Relaxed structures from a DFT study of Fe on Pt's site at the 1/2⟨110⟩ 60° dislocation in Pt (Fm-3m)

They can include metastable forms and reference structures, such as a clean host or a free molecule. Learned potentials proposed many of the starting structures, and made any amorphous part.

The defect in the dipole's cell (FePt629, net moment 4.6 μB), relaxed in PBEsol with the first 426 atoms held:
630
Lattice="42.2779 0 -0.6929 1.1936 27.1104 0.6847 0 0 8.3149" pbc="T T T"
Pt 24.826 0.915 -0.37
Pt 19.886 1.14 -0.294
Pt 26.504 3.087 -0.287
Pt 14.929 1.365 -0.198
Pt 28.166 5.28 -0.194
Pt 23.306 5.441 -0.23
Pt 25.012 7.633 -0.173
Pt 39.349 7.726 -0.17
Pt 31.406 2.979 -0.138
Pt 41.211 3.319 -0.053
Pt 33.006 5.25 -0.098
Pt 37.839 5.403 -0.083
Pt 29.799 7.508 -0.136
Pt 34.577 7.553 -0.115
Pt 26.667 9.852 -0.117
Pt 36.293 3.096 -0.031
Pt 23.578 12.271 -0.046
Pt 20.491 14.74 0.061
Pt 22.11 16.962 0.119
Pt 6.497 8.136 0.16
Pt 23.827 19.183 0.162
Pt 19.104 19.406 0.208
Pt 20.867 21.591 0.25
Pt 3.283 10.302 0.276
Pt 22.611 23.738 0.27
Pt 24.325 25.874 0.278
Pt 1.832 7.935 0.397
Pt 19.376 26.111 0.375
Pt 3.902 3.552 0.641
Pt 0.425 5.613 0.55
Pt 2.385 1.282 0.67
Pt 5.384 5.79 0.67
Pt 7.409 1.505 0.841
Pt 27.291 0.828 1.023
Pt 22.359 1.022 1.047
Pt 17.409 1.259 1.143
Pt 24.053 3.176 1.091
Pt 12.444 1.446 1.191
Pt 28.954 3.017 1.151
Pt 19.124 3.394 1.151
Pt 9.064 3.68 1.159
Pt 30.59 5.237 1.244
Pt 25.738 5.352 1.16
Pt 20.866 5.542 1.173
Pt 15.929 5.752 1.247
Pt 27.405 7.556 1.227
Pt 22.625 7.728 1.214
Pt 41.734 7.829 1.162
Pt 33.849 3.011 1.324
Pt 14.135 3.605 1.255
Pt 35.419 5.313 1.308
Pt 40.266 5.507 1.277
Pt 10.762 5.854 1.346
Pt 32.19 7.507 1.269
Pt 36.963 7.631 1.253
Pt 17.899 7.949 1.26
Pt 13.284 8.148 1.343
Pt 24.306 9.941 1.27
Pt 19.616 10.17 1.302
Pt 25.925 12.167 1.324
Pt 42.171 1.156 1.377
Pt 38.747 3.204 1.353
Pt 8.763 8.133 1.436
Pt 14.958 10.408 1.369
Pt 21.236 12.392 1.36
Pt 16.558 12.638 1.411
Pt 22.828 14.614 1.423
Pt 2.049 26.11 1.411
Pt 7.009 26.345 1.436
Pt 10.299 10.499 1.458
Pt 11.866 12.784 1.473
Pt 18.149 14.861 1.467
Pt 13.451 15.044 1.499
Pt 8.742 15.061 1.545
Pt 19.773 17.083 1.526
Pt 15.062 17.283 1.539
Pt 10.327 17.362 1.539
Pt 7.154 19.589 1.536
Pt 3.893 21.74 1.505
Pt 8.726 21.892 1.52
Pt 5.439 24.047 1.453
Pt 5.625 10.413 1.583
Pt 7.17 12.741 1.56
Pt 4.032 14.919 1.631
Pt 5.595 17.263 1.58
Pt 21.477 19.298 1.577
Pt 16.719 19.502 1.596
Pt 11.931 19.631 1.558
Pt 23.322 21.483 1.603
Pt 13.566 21.857 1.617
Pt 25.098 23.625 1.606
Pt 10.327 24.161 1.561
Pt 4.186 8.041 1.68
Pt 0.937 10.184 1.742
Pt 2.468 12.557 1.679
Pt 18.426 21.693 1.653
Pt 20.14 23.853 1.695
Pt 15.229 24.049 1.711
Pt 21.849 25.993 1.715
Pt 11.971 26.372 1.709
Pt 16.908 26.219 1.792
Pt 2.878 5.714 1.933
Pt 1.406 3.435 2.005
Pt 4.893 1.414 2.082
Pt 6.46 3.672 2.175
Pt 24.826 0.915 2.402
Pt 19.886 1.14 2.478
Pt 9.943 1.492 2.474
Pt 26.504 3.087 2.484
Pt 21.594 3.28 2.498
Pt 23.306 5.441 2.541
Pt 14.929 1.365 2.573
Pt 31.406 2.979 2.634
Pt 16.637 3.508 2.587
Pt 28.166 5.28 2.577
Pt 18.411 5.65 2.59
Pt 8.079 5.824 2.644
Pt 29.799 7.508 2.636
Pt 25.012 7.633 2.599
Pt 39.349 7.726 2.602
Pt 20.252 7.835 2.617
Pt 36.293 3.096 2.741
Pt 41.211 3.319 2.719
Pt 11.615 3.668 2.662
Pt 33.006 5.25 2.674
Pt 37.839 5.403 2.688
Pt 13.394 5.828 2.683
Pt 34.577 7.553 2.657
Pt 15.576 8.061 2.684
Pt 26.667 9.852 2.654
Pt 21.955 10.049 2.667
Pt 17.285 10.295 2.717
Pt 23.578 12.271 2.726
Pt 11.017 8.177 2.773
Pt 12.629 10.482 2.798
Pt 18.898 12.518 2.77
Pt 14.214 12.732 2.826
Pt 20.491 14.74 2.833
Pt 2.986 23.939 2.84
Pt 4.534 26.236 2.789
Pt 6.497 8.136 2.932
Pt 7.97 10.47 2.898
Pt 9.519 12.784 2.899
Pt 15.803 14.967 2.87
Pt 11.096 15.078 2.904
Pt 22.11 16.962 2.891
Pt 17.423 17.193 2.923
Pt 7.96 17.331 2.938
Pt 12.695 17.344 2.923
Pt 23.827 19.183 2.934
Pt 4.767 19.512 2.939
Pt 9.541 19.634 2.925
Pt 6.312 21.83 2.886
Pt 11.142 21.902 2.95
Pt 7.883 24.131 2.87
Pt 9.486 26.403 2.935
Pt 3.283 10.302 3.048
Pt 4.817 12.664 3.001
Pt 6.387 15.004 2.968
Pt 19.104 19.406 2.98
Pt 14.325 19.58 2.967
Pt 20.867 21.591 3.021
Pt 15.994 21.783 3.035
Pt 22.611 23.738 3.042
Pt 12.779 24.121 3.044
Pt 24.325 25.874 3.05
Pt 17.681 23.958 3.103
Pt 19.376 26.111 3.147
Pt 1.832 7.935 3.169
Pt 14.443 26.308 3.173
Pt 0.425 5.613 3.322
Pt 2.385 1.282 3.441
Pt 3.902 3.552 3.412
Pt 5.385 5.79 3.442
Pt 7.409 1.505 3.613
Pt 27.291 0.828 3.794
Pt 22.359 1.022 3.818
Pt 17.409 1.259 3.915
Pt 28.954 3.017 3.923
Pt 24.053 3.176 3.863
Pt 19.124 3.394 3.923
Pt 9.064 3.68 3.931
Pt 25.738 5.352 3.931
Pt 20.866 5.543 3.944
Pt 41.734 7.829 3.933
Pt 12.444 1.446 3.963
Pt 14.135 3.605 4.027
Pt 30.59 5.237 4.016
Pt 40.266 5.507 4.048
Pt 15.929 5.752 4.018
Pt 32.19 7.507 4.04
Pt 27.405 7.556 3.998
Pt 36.963 7.631 4.025
Pt 22.625 7.728 3.986
Pt 17.9 7.949 4.032
Pt 24.306 9.941 4.042
Pt 42.171 1.156 4.149
Pt 33.849 3.011 4.096
Pt 38.747 3.204 4.125
Pt 35.419 5.313 4.079
Pt 10.763 5.854 4.118
Pt 13.284 8.148 4.114
Pt 19.616 10.17 4.074
Pt 14.958 10.408 4.14
Pt 25.925 12.167 4.095
Pt 21.236 12.392 4.132
Pt 8.763 8.133 4.208
Pt 10.299 10.499 4.23
Pt 16.558 12.638 4.183
Pt 11.866 12.784 4.245
Pt 22.828 14.614 4.195
Pt 18.149 14.861 4.239
Pt 5.439 24.047 4.225
Pt 2.049 26.11 4.182
Pt 7.009 26.345 4.208
Pt 7.17 12.741 4.331
Pt 13.451 15.044 4.271
Pt 8.742 15.061 4.316
Pt 19.773 17.083 4.298
Pt 15.062 17.283 4.311
Pt 10.327 17.362 4.311
Pt 21.477 19.298 4.349
Pt 7.153 19.589 4.308
Pt 11.931 19.631 4.33
Pt 3.893 21.74 4.277
Pt 8.726 21.892 4.292
Pt 10.327 24.161 4.332
Pt 5.625 10.413 4.355
Pt 2.468 12.557 4.45
Pt 4.032 14.919 4.403
Pt 5.595 17.263 4.352
Pt 16.719 19.502 4.367
Pt 23.322 21.483 4.375
Pt 18.426 21.693 4.425
Pt 13.566 21.857 4.389
Pt 25.097 23.625 4.377
Pt 4.186 8.041 4.452
Pt 0.937 10.184 4.514
Pt 20.14 23.853 4.467
Pt 15.229 24.049 4.482
Pt 21.849 25.992 4.487
Pt 11.971 26.372 4.48
Pt 16.908 26.219 4.564
Pt 2.878 5.714 4.705
Pt 1.406 3.435 4.777
Pt 4.894 1.414 4.854
Pt 6.46 3.672 4.947
Pt 24.826 0.915 5.174
Pt 19.886 1.14 5.25
Pt 9.943 1.492 5.246
Pt 14.929 1.365 5.345
Pt 26.504 3.087 5.256
Pt 21.594 3.28 5.27
Pt 28.166 5.28 5.349
Pt 23.306 5.441 5.313
Pt 31.406 2.979 5.406
Pt 16.638 3.508 5.359
Pt 11.615 3.668 5.433
Pt 33.006 5.25 5.445
Pt 18.412 5.65 5.362
Pt 8.079 5.824 5.416
Pt 29.799 7.508 5.408
Pt 25.012 7.633 5.37
Pt 34.577 7.553 5.428
Pt 39.349 7.726 5.373
Pt 20.252 7.835 5.389
Pt 26.667 9.852 5.426
Pt 21.955 10.049 5.439
Pt 36.293 3.096 5.513
Pt 41.211 3.319 5.491
Pt 37.839 5.403 5.46
Pt 13.394 5.828 5.455
Pt 15.576 8.061 5.456
Pt 11.017 8.177 5.545
Pt 17.285 10.295 5.489
Pt 23.578 12.271 5.498
Pt 18.898 12.518 5.542
Pt 12.629 10.482 5.569
Pt 14.214 12.732 5.597
Pt 20.491 14.74 5.604
Pt 15.803 14.967 5.641
Pt 2.986 23.939 5.612
Pt 7.883 24.131 5.642
Pt 4.534 26.236 5.56
Pt 6.497 8.136 5.703
Pt 7.97 10.47 5.67
Pt 9.519 12.784 5.67
Pt 6.387 15.004 5.739
Pt 11.096 15.078 5.675
Pt 22.11 16.962 5.663
Pt 17.423 17.193 5.695
Pt 7.96 17.331 5.71
Pt 12.695 17.344 5.695
Pt 23.827 19.183 5.705
Pt 4.767 19.512 5.711
Pt 9.541 19.634 5.697
Pt 14.325 19.58 5.739
Pt 6.312 21.83 5.658
Pt 11.142 21.902 5.722
Pt 9.486 26.403 5.706
Pt 3.283 10.302 5.819
Pt 4.817 12.664 5.772
Pt 19.104 19.406 5.751
Pt 20.867 21.591 5.793
Pt 15.994 21.783 5.807
Pt 22.61 23.738 5.813
Pt 12.779 24.121 5.815
Pt 24.325 25.874 5.822
Pt 1.832 7.935 5.94
Pt 17.68 23.958 5.875
Pt 19.376 26.111 5.919
Pt 14.443 26.308 5.944
Pt 0.425 5.613 6.093
Pt 2.385 1.282 6.213
Pt 3.902 3.552 6.184
Pt 5.385 5.79 6.213
Pt 7.409 1.505 6.384
Pt 27.291 0.828 6.566
Pt 22.359 1.022 6.59
Pt 24.053 3.176 6.634
Pt 17.409 1.259 6.687
Pt 12.444 1.446 6.735
Pt 28.954 3.017 6.695
Pt 19.124 3.394 6.695
Pt 9.064 3.68 6.702
Pt 25.738 5.352 6.703
Pt 20.866 5.543 6.716
Pt 41.734 7.829 6.705
Pt 14.135 3.605 6.798
Pt 30.59 5.237 6.788
Pt 40.266 5.507 6.82
Pt 15.929 5.752 6.79
Pt 32.19 7.507 6.812
Pt 27.405 7.556 6.77
Pt 36.963 7.631 6.797
Pt 22.625 7.728 6.758
Pt 17.9 7.949 6.803
Pt 24.306 9.941 6.814
Pt 19.616 10.17 6.846
Pt 42.171 1.156 6.921
Pt 33.849 3.011 6.867
Pt 38.747 3.204 6.897
Pt 35.419 5.313 6.851
Pt 10.762 5.854 6.889
Pt 13.284 8.148 6.886
Pt 14.958 10.408 6.912
Pt 25.925 12.167 6.867
Pt 21.236 12.392 6.904
Pt 8.763 8.133 6.98
Pt 10.299 10.499 7.002
Pt 16.558 12.638 6.954
Pt 11.866 12.784 7.017
Pt 22.828 14.614 6.966
Pt 18.149 14.861 7.011
Pt 13.451 15.044 7.042
Pt 3.893 21.74 7.048
Pt 5.439 24.047 6.996
Pt 2.049 26.11 6.954
Pt 7.009 26.345 6.979
Pt 5.625 10.413 7.126
Pt 7.17 12.741 7.103
Pt 8.742 15.061 7.088
Pt 19.773 17.083 7.07
Pt 5.595 17.263 7.123
Pt 15.062 17.283 7.083
Pt 10.327 17.362 7.083
Pt 21.477 19.298 7.12
Pt 16.719 19.502 7.139
Pt 7.153 19.589 7.08
Pt 11.931 19.631 7.101
Pt 23.322 21.483 7.147
Pt 8.726 21.892 7.063
Pt 25.097 23.625 7.149
Pt 10.327 24.161 7.104
Pt 4.186 8.041 7.224
Pt 2.468 12.557 7.222
Pt 4.032 14.919 7.174
Pt 18.426 21.693 7.196
Pt 13.566 21.857 7.16
Pt 20.14 23.853 7.239
Pt 0.937 10.184 7.286
Pt 15.229 24.049 7.254
Pt 21.849 25.992 7.259
Pt 16.908 26.219 7.336
Pt 11.971 26.372 7.252
Pt 1.406 3.435 7.549
Pt 2.878 5.714 7.477
Pt 4.893 1.414 7.625
Pt 6.46 3.672 7.718
Pt 9.943 1.492 8.018
Pt 21.594 3.28 8.042
Pt 16.637 3.508 8.131
Pt 18.411 5.65 8.134
Pt 11.615 3.668 8.205
Pt 8.079 5.824 8.187
Pt 13.393 5.828 8.227
Pt 20.252 7.835 8.16
Pt 15.576 8.061 8.227
Pt 21.955 10.049 8.211
Pt 11.017 8.177 8.317
Pt 17.285 10.295 8.261
Pt 12.629 10.482 8.341
Pt 18.898 12.518 8.314
Pt 4.533 26.236 8.332
Pt 7.97 10.47 8.442
Pt 14.214 12.732 8.369
Pt 9.519 12.784 8.442
Pt 15.803 14.967 8.413
Pt 11.096 15.078 8.447
Pt 6.312 21.83 8.429
Pt 2.986 23.939 8.384
Pt 7.883 24.131 8.414
Pt 4.817 12.664 8.544
Pt 6.387 15.004 8.511
Pt 17.423 17.193 8.467
Pt 7.96 17.331 8.482
Pt 12.695 17.344 8.467
Pt 4.767 19.512 8.483
Pt 9.541 19.634 8.468
Pt 14.325 19.58 8.511
Pt 11.142 21.902 8.493
Pt 9.485 26.403 8.478
Pt 15.994 21.783 8.578
Pt 17.68 23.958 8.647
Pt 12.779 24.121 8.587
Pt 14.443 26.308 8.716
Pt 29.762 0.767 -0.287
Pt 40.86 10.075 -0.264
Pt 42.398 12.444 -0.335
Pt 39.256 14.594 -0.258
Pt 36.135 9.885 -0.16
Pt 37.696 12.235 -0.211
Pt 31.405 9.777 -0.117
Pt 28.277 12.093 -0.076
Pt 32.99 12.085 -0.122
Pt 34.558 14.426 -0.138
Pt 34.724 0.795 -0.014
Pt 39.683 1.032 0.011
Pt 29.862 14.352 -0.05
Pt 25.169 14.497 0.011
Pt 31.432 16.64 -0.035
Pt 32.994 18.997 -0.032
Pt 26.77 16.729 0.055
Pt 28.451 18.988 0.08
Pt 30.987 21.277 0.08
Pt 25.808 21.382 0.176
Pt 27.602 23.53 0.17
Pt 29.292 25.69 0.233
Pt 32.67 23.462 0.261
Pt 34.323 25.633 0.578
Pt 36.329 21.356 0.741
Pt 37.825 23.586 0.781
Pt 42.796 23.823 0.779
Pt 39.345 25.859 0.752
Pt 41.301 21.528 0.866
Pt 39.884 19.209 1.009
Pt 40.048 12.332 1.115
Pt 41.605 14.705 1.061
Pt 38.43 16.855 1.136
Pt 38.499 9.969 1.18
Pt 35.344 12.147 1.225
Pt 36.91 14.483 1.195
Pt 35.238 19.002 1.213
Pt 32.249 0.739 1.259
Pt 29.035 9.793 1.271
Pt 33.771 9.814 1.255
Pt 30.634 12.06 1.29
Pt 32.21 14.358 1.297
Pt 33.756 16.676 1.3
Pt 37.2 0.906 1.405
Pt 27.514 14.404 1.369
Pt 29.098 16.655 1.398
Pt 30.714 18.957 1.43
Pt 24.441 16.839 1.477
Pt 26.157 19.073 1.513
Pt 28.349 21.307 1.512
Pt 33.648 21.307 1.536
Pt 30.123 23.468 1.535
Pt 2.379 19.419 1.585
Pt 26.806 25.769 1.622
Pt 0.867 17.071 1.679
Pt 31.79 25.651 1.72
Pt 35.268 23.469 2.015
Pt 36.84 25.727 2.111
Pt 41.838 25.985 2.123
Pt 40.322 23.704 2.187
Pt 42.275 19.316 2.327
Pt 38.847 21.423 2.256
Pt 42.397 12.443 2.437
Pt 40.784 16.962 2.442
Pt 29.762 0.768 2.485
Pt 40.859 10.075 2.508
Pt 39.256 14.59 2.512
Pt 37.527 19.103 2.503
Pt 36.134 9.879 2.613
Pt 37.699 12.214 2.563
Pt 34.558 14.406 2.636
Pt 36.096 16.736 2.612
Pt 31.405 9.779 2.655
Pt 28.278 12.093 2.695
Pt 32.989 12.084 2.65
Pt 29.862 14.353 2.723
Pt 31.426 16.64 2.739
Pt 32.99 18.999 2.748
Pt 34.724 0.796 2.758
Pt 39.684 1.032 2.783
Pt 25.169 14.497 2.783
Pt 26.769 16.727 2.827
Pt 28.45 18.99 2.859
Pt 30.976 21.28 2.851
Pt 25.807 21.382 2.948
Pt 1.464 21.639 2.912
Pt 27.602 23.529 2.941
Pt 3.229 17.174 3.008
Pt 32.671 23.462 3.03
Pt 29.29 25.691 3.005
Pt 1.678 14.815 3.075
Pt 34.326 25.636 3.351
Pt 36.338 21.345 3.514
Pt 39.346 25.858 3.524
Pt 41.302 21.529 3.639
Pt 37.827 23.585 3.553
Pt 42.796 23.823 3.552
Pt 41.605 14.705 3.831
Pt 39.896 19.209 3.78
Pt 40.048 12.331 3.888
Pt 38.435 16.847 3.915
Pt 32.249 0.737 4.031
Pt 29.035 9.793 4.042
Pt 33.771 9.814 4.028
Pt 38.498 9.969 3.956
Pt 35.343 12.145 3.999
Pt 36.909 14.482 3.963
Pt 30.634 12.061 4.063
Pt 27.514 14.404 4.141
Pt 32.21 14.36 4.07
Pt 33.753 16.682 4.069
Pt 35.229 19.011 4.069
Pt 37.197 0.905 4.176
Pt 29.101 16.656 4.173
Pt 24.442 16.839 4.249
Pt 30.733 18.958 4.196
Pt 26.156 19.073 4.283
Pt 28.343 21.309 4.286
Pt 33.641 21.311 4.306
Pt 30.123 23.47 4.306
Pt 2.379 19.419 4.357
Pt 26.806 25.769 4.393
Pt 0.866 17.071 4.45
Pt 31.79 25.651 4.489
Pt 35.274 23.458 4.79
Pt 36.839 25.723 4.884
Pt 41.836 25.984 4.895
Pt 38.827 21.415 5.03
Pt 40.311 23.698 4.96
Pt 42.271 19.316 5.102
Pt 42.398 12.444 5.209
Pt 40.787 16.964 5.214
Pt 29.763 0.767 5.257
Pt 40.86 10.075 5.28
Pt 37.696 12.233 5.336
Pt 39.257 14.592 5.283
Pt 37.522 19.098 5.287
Pt 31.405 9.777 5.426
Pt 36.135 9.885 5.386
Pt 32.989 12.085 5.422
Pt 34.558 14.425 5.41
Pt 36.087 16.776 5.399
Pt 34.724 0.794 5.53
Pt 28.277 12.092 5.466
Pt 29.862 14.352 5.494
Pt 31.437 16.642 5.513
Pt 39.68 1.029 5.555
Pt 25.169 14.497 5.554
Pt 26.771 16.729 5.599
Pt 28.453 18.989 5.627
Pt 33.025 19.015 5.565
Pt 30.965 21.28 5.622
Pt 25.806 21.382 5.72
Pt 1.462 21.638 5.685
Pt 27.602 23.53 5.713
Pt 1.677 14.815 5.847
Pt 3.229 17.174 5.779
Pt 32.672 23.46 5.801
Pt 29.292 25.69 5.777
Pt 34.325 25.632 6.122
Pt 36.265 21.275 6.289
Pt 37.809 23.569 6.329
Pt 42.793 23.823 6.323
Pt 39.341 25.855 6.295
Pt 41.294 21.528 6.408
Pt 41.605 14.706 6.604
Pt 39.883 19.21 6.557
Pt 38.498 9.975 6.726
Pt 40.048 12.334 6.659
Pt 36.907 14.506 6.737
Pt 38.443 16.85 6.686
Pt 32.249 0.736 6.802
Pt 29.035 9.793 6.814
Pt 33.771 9.815 6.799
Pt 30.631 12.056 6.834
Pt 35.342 12.155 6.77
Pt 32.208 14.353 6.84
Pt 33.768 16.711 6.842
Fe 35.244 18.96 6.796
Pt 37.197 0.905 6.948
Pt 27.514 14.404 6.912
Pt 29.102 16.655 6.942
Pt 24.442 16.839 7.02
Pt 30.728 18.956 6.963
Pt 26.155 19.073 7.055
Pt 2.379 19.419 7.129
Pt 28.346 21.308 7.058
Pt 33.621 21.284 7.075
Pt 30.124 23.468 7.08
Pt 0.867 17.072 7.223
Pt 26.806 25.769 7.165
Pt 31.791 25.649 7.261
Pt 35.26 23.449 7.552
Pt 40.316 23.703 7.729
Pt 36.834 25.72 7.654
Pt 41.837 25.985 7.666
Pt 38.836 21.424 7.798
Pt 42.268 19.317 7.872
Pt 40.789 16.964 7.989
Pt 37.485 19.12 8.008
Pt 36.091 16.777 8.139
Pt 1.461 21.638 8.455
Pt 1.678 14.815 8.618
Pt 3.229 17.174 8.551
